First-principles data

Compound	Symmetry	Case	Theory	Remark	Result
MgPb4Se5	C2/m	-	GGA-PBEsol	-	mean atomic volume 26.8 Å³/atom
Pt$_{2}$Pd$_{2}$Sn(110) surface	C2/m, no. 12	10.2 Å film	r²SCAN	-	E$_{surf}$ 1.74 J/m²
Pd$_{3}$Tl$_{2}$SeS	R3m, no. 160	-	r2SCAN+SOC	-	mean atomic volume 20.6 Å³/atom
Sc$_{2}$Te$_{3}$ (scandium sesquitelluride)	P2$_{1}$/m, no. 11	-	LDA	doubtful: it includes the strain energy of another functional's geometry	E$_{form}$ -1.20 eV/atom
Fe$_{11}$Si$_{5}$	Pm$\bar{3}$m, no. 221	Cu$_{Fe}$ defect (next to 3 Fe and 5 Si), 1 in 22	GGA-PBEsol	-	substitution energy E$_{sub}$ 1.16 eV
LaScO3	P-6m2	(11-20) surface, 14.8 Å film	GGA-PBEsol	-	valence band maximum below the vacuum level 4.83 eV
MgYSn$_{2}$	I$\bar{4}$2m, no. 121	Mg$_{Y}^{×}$ defect (12-fold site), 32-atom cell	r²SCAN	-	average outward breathing displacement of the defect's nearest neighbours -0.032 Å; maximum host-atom displacement 0.064 Å
ZrTaIr2Si2	P21/m	Sc substituting for Ta, 1 in 4	r²SCAN	-	unit-cell parameter a 6.475 Å; lattice parameter b 3.906 Å; unit cell dimension c 7.340 Å; mean distance between the dopant and its 15 nearest neighbours 3.006 Å; atomic volume change ΔΩ/Ω$_{0}$ 0.987 %
HgZn$_{2}$S$_{2}$Te(100) surface	Imm2, no. 44	8.0 Å film	Stillinger-Weber (force field)	-	E$_{surf}$ 0.79 J/m²
Cs$_{4}$IrS$_{3}$O	P1, no. 1	-	HSE	not the ground state; doubtful	effective mass of electrons 3.14 mₑ
ordered Cs$_{0.2}$Rb$_{0.8}$I(11$\bar{2}$0) surface	R$\bar{3}$m, no. 166	5.2 Å film	GGA-PBEsol	-	E$_{surf}$ 0.15 J/m²
Au$_{2}$Zn$_{2}$In(100) surface	P4/mbm, no. 127	3.9 Å film	r2SCAN+SOC	-	average DOS within approximately ±0.2 eV of the Fermi level 0.353 states/eV per atom
ZrAg$_{2}$In(110) surface	P4mm, no. 99	9.0 Å film	HSE	-	average DOS within approximately ±0.2 eV of the Fermi level 0.653 states/eV per atom
Pb$_{2}$PdCl$_{6}$(001) surface	P2$_{1}$/c, no. 14	4.0 Å film	r2SCAN+rVV10	doubtful: it includes the strain energy of another functional's geometry	E$_{surf}$ 0.24 J/m²
BaTiNiAs$_{2}$(100) surface	I$\bar{4}$m2, no. 119	12.0 Å film	r2SCAN+rVV10	doubtful: it includes the strain energy of another functional's geometry	E$_{surf}$ 1.31 J/m²
CaRhCoP$_{2}$(100) surface	I$\bar{4}$m2, no. 119	5.8 Å film	GGA-PBEsol	-	average DOS within approximately ±0.2 eV of the Fermi level 0.523 states/eV per atom; largest local spin magnetic moment μ$_{spin}$ 0.000 μB
KScO$_{2}$(11$\bar{2}$0) surface	P6$_{3}$/mmc, no. 194	4.8 Å film	r²SCAN	-	valence band maximum below the vacuum level 3.57 eV
ordered NbW$_{0.5}$Mo$_{0.5}$(110) surface	F$\bar{4}$3m, no. 216	6.8 Å film	GGA-PBEsol	-	work function φ 4.69 eV
TiPt$_{2}$Al(110) surface	P4/mmm, no. 123	6.0 Å film	MS-B86bl	-	work function φ 4.43 eV
PdTl2Cl6	Fm-3m	-	r²SCAN	-	E$_{form}$ -0.93 eV/atom
Sn2Si5	C2/m	(100) surface, 16.4 Å film, hydrogen-capped	GGA-PBEsol	-	valence band maximum below the vacuum level 4.37 eV
ordered Si$_{0.5}$Ge$_{0.5}$	P$\bar{1}$, no. 2	V$_{Si}^{×}$ defect (next to 3 Ge and 1 Si), 32-atom cell, Si-rich	optB88-vdW	doubtful: it includes the strain energy of another functional's geometry	defect formation energy 2.62 eV
PdCuZnAl	P4mm	neutral Al-on-Pd antisite, 32-atom cell	HSE	-	average DOS within approximately ±0.4 eV of the Fermi level 0.226 states/eV per atom
MoSSe	Pmma	neutral S vacancy, 24-atom cell, from the pure elements	r2SCAN+D3(BJ)	-	defect formation energy 3.43 eV